With PBE0-D3(BJ), we obtain for the gas-phase reaction FeCpH(CO)2 → FeH(CO)2 + Cp a minimum Fe-C distance to the leaving ligand in the reactant of 2.082 Å, a largest Fe-C separation between the centre and the leaving ligand in the reactant of 2.091 Å, a cumulative Wiberg-Mayer bond order of the leaving ligand to the remaining fragment of 1.22, a q_Bader(LG), reactant (LG = leaving group) of -0.21 e and a D_e (frozen fragment geometries) of 549 kJ/mol.
Calculations on the gas-phase reaction Fe(cod)(CO)3 → Fe(CO)3 + cod (cod: 1,5-cyclooctadiene) with PBE0-D3(BJ) yield a minimum Fe-C distance to the leaving ligand in the reactant of 2.097 Å, a largest Fe-C separation between the centre and the leaving ligand in the reactant of 2.187 Å, a cumulative Wiberg-Mayer bond order of the leaving ligand to the remaining fragment of 1.35, a q_Bader(LG), reactant (LG = leaving group) of -0.13 e and a D_e (frozen fragment geometries) of 345 kJ/mol.